Computed values

## intermetallic YbMgGa4 in P-6m2
DFT (r2SCAN) results
intrinsic resistivity at 300 K: 23.0 μΩ cm

## titanium aluminum carbide Ti3AlC4 in Pm-3m
DFT (r2SCAN) results
absolute Raman scattering efficiency of the strongest line: 0 ×10⁻⁹ per cm per sr
Raman efficiency summed over all modes: 0 ×10⁻⁹ per cm per sr

## Fe3(SO4)2(OH)5·2H2O in P1
r²SCAN+U+rVV10 and HSE06 results
maximum longitudinal piezoelectric stress coefficient: 0.52 C/m2
longitudinal d_max: 10.1 pC/N
max. shear d coefficient: 13.4 pC/N
magnitude of the hydrostatic piezoelectric strain constant: 7.9 pC/N
maximum longitudinal piezoelectric voltage coefficient: 135 mV m/N
maximum k_t²: 6.4 %

## AlGeSe in R-3m
HSE06 + spin-orbit coupling results
Seebeck coefficient S of the undoped material at 600 K: 182 μV K⁻¹
Seebeck coefficient S of the undoped material at 900 K: 42 μV K⁻¹